First-principles data

rhombohedral C5GeSi4 (#160) | PET-MAD-S 1.6 (machine-learned potential) | C44: 150.8 GPa | Poisson's ratio from the Hill-averaged bulk and shear moduli: 0.170 | HV (empirical estimate): 25.86 GPa | aggregate compressional wave velocity VP: 10.63 km/s | polycrystalline transverse sound velocity: 6.700 km/s | θD from the mean sound velocity: 997.4 K
trigonal N2ScY (#156) | MACE-MPA-0 (machine-learned potential) | C44: 141.1 GPa | Poisson's ratio from the Hill-averaged bulk and shear moduli: 0.196 | aggregate compressional wave velocity VP: 8.562 km/s | polycrystalline transverse sound velocity: 5.266 km/s | θD from the mean sound velocity: 732.7 K
rhombohedral Al4CoPt3 (#146) | PET-OMat-S (machine-learned potential) | C44: 73.43 GPa | Poisson's ratio from the Hill-averaged bulk and shear moduli: 0.312 | aggregate compressional wave velocity VP: 5.005 km/s | polycrystalline transverse sound velocity: 2.614 km/s | θD from the mean sound velocity: 359.4 K
Cd3HgS3Se (P3m1) | PET-OMat-S (machine-learned potential) | C44: 14.93 GPa | Poisson's ratio from the Hill-averaged bulk and shear moduli: 0.351 | aggregate compressional wave velocity VP: 3.651 km/s | polycrystalline transverse sound velocity: 1.748 km/s | θD from the mean sound velocity: 194.4 K
rhombohedral FeMn2Te3 (#167) | PET-OMat-S (machine-learned potential) | C44: 31.20 GPa | Poisson's ratio from the Hill-averaged bulk and shear moduli: 0.193 | aggregate compressional wave velocity VP: 3.098 km/s | polycrystalline transverse sound velocity: 1.912 km/s | θD from the mean sound velocity: 225.4 K
hexagonal Al3C5Ta3 (#194) | SevenNet-l3i5 (machine-learned potential) | C44: 88.07 GPa | Poisson's ratio from the Hill-averaged bulk and shear moduli: 0.325 | aggregate compressional wave velocity VP: 5.900 km/s | polycrystalline transverse sound velocity: 3.002 km/s | θD from the mean sound velocity: 446.4 K
tetragonal Al2O6PbSr (#123) | SevenNet-l3i5 (machine-learned potential) | C44: 64.90 GPa | Poisson's ratio from the Hill-averaged bulk and shear moduli: 0.342 | aggregate compressional wave velocity VP: 5.995 km/s | polycrystalline transverse sound velocity: 2.938 km/s | θD from the mean sound velocity: 438.7 K
ZnSiO3 (R32) | MACE-MPA-0 (machine-learned potential) | C44: 78.95 GPa | Poisson's ratio from the Hill-averaged bulk and shear moduli: 0.331 | aggregate compressional wave velocity VP: 7.762 km/s | polycrystalline transverse sound velocity: 3.898 km/s | θD from the mean sound velocity: 621.6 K
tetragonal Ba2AlNbO6 (barium aluminum niobate) (#123), keeping the Pb2AlNbO6 lattice | MACE-MPA-0 (machine-learned potential) | C44: 114.1 GPa
trigonal CaPb2Sb2 (#164) | DFT (PBEsol) | C44: 11.46 GPa | Poisson's ratio from the Hill-averaged bulk and shear moduli: 0.433
BaCd2P2 (P-3m1) | PET-OMat-S (machine-learned potential) | C44: 27.70 GPa
hexagonal N4Nb2TaZr (#187) | PET-MAD-S 1.6 (machine-learned potential) | C44: 170.6 GPa | Poisson's ratio from the Hill-averaged bulk and shear moduli: 0.204 | aggregate compressional wave velocity VP: 7.022 km/s | polycrystalline transverse sound velocity: 4.283 km/s | θD from the mean sound velocity: 633.7 K